{"compound": "BaGeNiSn₂", "space_group": "I4mm, tetragonal", "method": "r2SCAN", "average atomic basin volume of barium from Bader analysis [Å^3]": 25.5, "average atomic basin volume of nickel from Bader analysis [Å^3]": 17.3, "average atomic basin volume of tin from Bader analysis [Å^3]": 25.5, "average atomic basin volume of germanium from Bader analysis [Å^3]": 24.7}
{"compound": "F₆InNaPd", "space_group": "P3̄1c, trigonal", "method": "r2SCAN", "saturation magnetization [T]": 0.18}
{"compound": "CoRuS₄", "space_group": "P2₁/c, monoclinic", "method": "r2SCAN", "elastic stiffness C11 [GPa]": 334, "elastic stiffness C12 [GPa]": 45.0, "elastic stiffness C13 [GPa]": 45.3, "elastic stiffness C22 [GPa]": 310, "elastic stiffness C23 [GPa]": 72.4, "elastic stiffness C33 [GPa]": 301}
{"compound": "Fe₄STe₃", "space_group": "P4mm, tetragonal", "method": "r²SCAN+rVV10", "magnitude of the spin contribution to the iron magnetic moment in the presence of SOC [μB]": 2.99}
{"compound": "C₂H₆N₈O₃", "space_group": "P1̄, triclinic", "method": "r²SCAN+rVV10 shifted to the HSE06 gap", "zero-frequency electronic refractive index": 1.78, "ion-clamped dielectric constant": 3.16, "real refractive index (589 nm)": 1.86, "static electronic birefringence": 0.530, "birefringence at 589 nm": 0.655, "νd": 9.9}
{"compound": "Ga₂Ru₄ScZn", "space_group": "P4/mmm, tetragonal", "method": "r2SCAN", "elastic stiffness C11 [GPa]": 325, "elastic stiffness C12 [GPa]": 96.9, "elastic stiffness C13 [GPa]": 154, "elastic stiffness C33 [GPa]": 281, "elastic stiffness C44 [GPa]": 104, "elastic stiffness C66 [GPa]": 58.3}
{"compound": "AlLi₂Pt₂Zn₃", "space_group": "P4̄m2, tetragonal", "method": "r2SCAN", "⟨q_Bader⟩(Li) [e]": 0.85, "⟨q_Bader⟩(Pt) [e]": -2.09, "⟨q_Bader⟩(Zn) [e]": 0.24, "⟨q_Bader⟩(Al) [e]": 1.77}
{"compound": "In₆ScY₅", "space_group": "Immm, orthorhombic", "method": "r2SCAN", "⟨q_Bader⟩(Y) [e]": 1.39, "⟨q_Bader⟩(Sc) [e]": 1.34, "⟨q_Bader⟩(In) [e]": -1.38}